Calculated properties

| Formula | Symmetry | Theory | Optical absorption per unit volume of a small spherical particle in water between 400 and 700 nm [μm²/μm³] | Optical absorption per unit volume of a small spherical particle in water between 700 and 1350 nm [μm²/μm³] |
|---|---|---|---|---|
| Y5RuCu4 | P4/mmm | r2SCAN | 26 | 7.7 |
| CoAuAl₂ | No. 123 | r2SCAN | 15 | 6.0 |
| La₂Au₃Sb | No. 69 | r2SCAN | 16 | 5.6 |
| Ag₆ZnGa₈ | No. 148 | r2SCAN | 9.4 | 2.7 |